Simulation summary

With r2SCAN on r2SCAN+rVV10 geometries, we obtain for an unsupported 5-cation-layer (111) slab cleaved from ferroelectric o-ZrO2 (Pca21) (polar axis along c, in-plane lattice parameters relaxed, areas refer to the as-cut cell, clean surfaces) (remark: not checked against measurements) an E(parent bulk) − E(monoclinic P21/c bulk) of 50.0 meV per cation and a difference in vacuum energy level, positively poled face minus negatively poled face of -1.56 eV.